Within HSE06, a pair made of a zinc substitutional on aluminum and a germanium substitutional on aluminum in alpha-Al2O3 (charge +1, spin 1/2, about C1 symmetry, nucleus: Al with 6 O at 1.85 to 1.95 Å, 1.86 Å from the atom with the most spin) (remark: the isotropic part lacks core polarization) is found to have a ²⁷Al Fermi contact coupling A_iso of -10.8 MHz and an axial part b of the aluminum-27 hyperfine interaction (A∥ = A_iso + 2b) of -0.42 MHz.
Within PBEsol on HSE06 geometries, a vanadium substitutional on aluminum in AlN (charge 0, spin 1, about C3v symmetry, nucleus: Al with 4 N at 1.88 to 1.90 Å, 3.13 Å from the atom with the most spin, mean of 6 alike) (remark: the isotropic part lacks core polarization) is found to have a ²⁷Al Fermi contact coupling A_iso of 9.92 MHz and an axial part b of the aluminum-27 hyperfine interaction (A∥ = A_iso + 2b) of 0.82 MHz.